orthorhombic Co₅Ni₇(010) (space group Cmmm, orthorhombic); r²SCAN; γ_surf 2.61 J m⁻²